Calculations on Cu2HgSiS3Te (Cm) with HSE06 yield a calculated widest band gap in the vicinity of the Fermi level of 1.230 eV and a calculated highest occupied to lowest unoccupied eigenvalue gap of 1.230 eV.
With PBEsol+D3, we obtain for Ag substituting for Be in BeCd3Te4 (P-43m) (1 in 4) a calculated widest band gap in the vicinity of the Fermi level of 0.922 eV and a calculated highest occupied to lowest unoccupied eigenvalue gap of 0.000 eV.
With HSE06, we obtain for TlCr5S8 (C2/m) (remark: not the ground state) a calculated widest band gap in the vicinity of the Fermi level of 1.621 eV, a calculated highest occupied to lowest unoccupied eigenvalue gap of 1.621 eV and a maximum local spin moment of 2.982 μ_B.
With LDA, we obtain for Be3Cd12As2Se13 (I-4) (distant dopant pair) a calculated widest band gap in the vicinity of the Fermi level of 0.610 eV and a calculated highest occupied to lowest unoccupied eigenvalue gap of 0.000 eV.
Calculations on Sb2VO5 (P-1) with HSE06 (remark: doubtful) yield a calculated widest band gap in the vicinity of the Fermi level of 3.204 eV.
With HSE06, we obtain for a neutral Ge vacancy (6-fold site) in HfGe4SiN8 (R3m) (28-atom cell) (remark: doubtful: the moment doesn't fit the electron count, so bands are partly filled on this k-mesh) a calculated widest band gap in the vicinity of the Fermi level of 0.531 eV, a calculated highest occupied to lowest unoccupied eigenvalue gap of 0.000 eV, a net spin magnetization integrated over the cell of 1.75 μ_B and a maximum local spin moment of 0.577 μ_B.
Calculations on Si replacing As (Si_As) in In6AsSb5 (C2) (1/4 substitution) with HSE06 yield a calculated widest band gap in the vicinity of the Fermi level of 0.261 eV and a calculated highest occupied to lowest unoccupied eigenvalue gap of 0.000 eV.
With PBE0-1/3, we obtain for Ba3NiSb2O9 (P-3m1) a calculated widest band gap in the vicinity of the Fermi level of 3.918 eV, a calculated highest occupied to lowest unoccupied eigenvalue gap of 3.918 eV and a maximum local spin moment of 1.809 μ_B.